Pt2B (space group P63/mmc), r2SCAN-optimized geometry by DFT (PBEsol) (remark: the lattice has imaginary phonons at 295 K in one or more functionals) => ρλ along the a axis at constant λ 7.91 ×10⁻¹⁶ Ω m², product of bulk resistivity and electron mean free path for current along c, with constant mean free path 9.96 ×10⁻¹⁶ Ω m², resistivity scaling figure of merit ρλ (constant-λ approximation, from orientation-averaged σ) 8.50 ×10⁻¹⁶ Ω m²
periodically repeated stack of (001)-oriented TiO2 and GeO2 layers on a common anatase lattice, 2 and 2 cation planes in turn, stress-free, space group P21/m, the ideal anatase cell's axes a ≤ b, single domain at 0 K and fixed strain by DFT (PBEsol) (remark: the same calculation in r2SCAN+rVV10 missed its lab check) => avg. static dielectric constant κ 20.7, out-of-plane static dielectric constant 13.2, static relative permittivity along the a axis 20.7, static permittivity εb 28.1, c-axis static dielectric constant 13.2
amorphous organosilica (SiCOH) with a quarter of its siloxane linkages replaced by Si-CH2-Si (represented by Si32C16O48H32), reaction Si-C + HCl → Si-Cl + H-C of one molecule with one Si-C bond, attack at the Si of one SiO2C2 unit, 1.85 Å bond taken as typical, leaving C attached to 2 H and 2 Si at 110°, 110° and 111° to this bond by rev-vdW-DF2 on r2SCAN+rVV10 geometries (remark: not checked against measurements; the glass is a bond-switching model) => reactant complex energy with respect to the isolated molecule and the empty glass -0.51 eV
diamond-cubic germanium (space group Fd-3m), P_Ge center, defect charge +1, carrier-phonon scattering not included by r2SCAN + T-matrix and Boltzmann transport (remark: this method missed its lab check on dopants that give free carriers) => kL (300 K, defect conc. 1e17 cm⁻³) 60.4 W/m·K, lattice thermal conductivity at 300 K for a defect concentration of 1 × 10¹⁸ cm⁻³ 60.3 W/m·K, phonon contribution to the thermal conductivity at 300 K with 1 × 10¹⁹ defects per cm³ 59.4 W/m·K, lattice thermal conductivity at 300 K for a defect concentration of 1 × 10²⁰ cm⁻³ 53.1 W/m·K, phonon thermal conductivity at 300 K and a defect density of 1 × 10²¹ cm⁻³ 34.7 W/m·K
C6H6* on Ru/Si-terminated RuSi(110) (CsCl-type), lateral cell area: 1.7 nm² by rev-vdW-DF2 (remark: not checked against measurements; at best metastable in rev-vdW-DF2; a forced packing, past saturation) => E_ads per adsorbate at 2.9 nm⁻² (average, negative = bound) 0.51 eV
Ru(0001), with a full layer of H in fcc hollows, C atom (in C6H19N2Si, which has no bond to the surface; bonded to 3 H and N; C-N 1.49 Å; one of 3 alike) of reacted SiMe2(NMe2)2 (turned into C6H19N2Si (with H from the slab, with no bond to the surface)), coverage 0.99 per nm² by RPBE ΔSCF on r2SCAN+rVV10 geometries (remark: not checked against measurements; other products may be lower; the hole is probably overscreened in this small cell; a charge-transfer final state, so the main line may lie higher) => C 1s CLS (reference: C bonded to 3 H and N in gaseous BDMADMS, adsorbate-free surface WF added) 1.10 eV
hafnium (Hf) (space group P63/mmc), H_i center, H2 partial pressure of 1 bar, provided no compound precipitates by RPBE on rescaled r2SCAN geometries => log10 of the hydrogen solubility (atoms per host atom) at 800 °C -2.3
Nb_Ta point defect in R3c LiTaO3, located at the 180° domain wall with wall plane (11-20), Y-type domain wall, defect charge 0, position (0.5, 0.5, 0.5) referred to the paraelectric parent's rhombohedral cell, one defect per 81 Å² in the wall plane by PBEsol on r2SCAN+rVV10 geometries (remark: not checked against measurements) => energy of attraction between the defect and the domain wall (negative if they repel) -0.006 eV, absolute difference in defect energy between the two domains 0.001 eV